Formula & System & Theory & Remark & Mean O 1s ΔBE (initial state, same atoms, defective minus defect-free) [eV] \\
\hline
a-InGaZnO$_4$ model prepared by cooling at 3 K/ps & 18 O atoms (those within 4 Å of the defect) at an O vacancy holding two H (charge 0; as two H on metals; the missing O was bonded to 2 In and 1 Ga; nearest metals Ga at 1.9 Å, In at 2.0 Å, In at 2.5 Å, Zn at 3.1 Å and Ga at 3.4 Å) & r2SCAN & not checked against measurements; a learned potential made the glass & -0.01 \\